{"formula": "BaTiTe3", "sg": "P6_3/mmc", "xc": "r2SCAN+rVV10", "E_form [eV atom⁻¹]": -1.28}
{"formula": "C8H17NO2", "sg": "P2_1", "xc": "r2SCAN + spin-orbit coupling", "spin splitting of the valence band [meV]": 8, "conduction-electron spin splitting [meV]": 0.00}
{"formula": "Pu2OBr8", "sg": "Immm", "xc": "r2SCAN+rVV10", "volume [Å^3/atom]": 35.8}
{"formula": "KAlB14", "sg": "Imma", "xc": "r²SCAN", "first-neighbor distance r(B–B) [Å]": 1.77, "nearest-neighbour Al–B distance [Å]": 2.10, "nearest-neighbour K–B distance [Å]": 2.62}
{"formula": "Ca2PtAl3", "sg": "R-3m", "xc": "r²SCAN", "volume [Å^3/atom]": 19.7}
{"formula": "Zr3Ir2Cu", "sg": "Cmmm", "xc": "r²SCAN", "N(E_F) including spin-orbit coupling [per eV per atom]": 0.62, "cohesion energy calculated with SO coupling [eV atom⁻¹]": 6.22}
{"formula": "Ca2AgAl7", "sg": "P4mm", "xc": "r²SCAN", "E_form [eV atom⁻¹]": -0.28}
{"formula": "RhAu3Zn6", "sg": "P2_1/m", "xc": "r²SCAN", "average atomic basin volume of rhodium from Bader analysis [Å3]": 17.6, "average atomic basin volume of gold from Bader analysis [Å3]": 20.1, "average atomic basin volume of zinc from Bader analysis [Å3]": 12.0}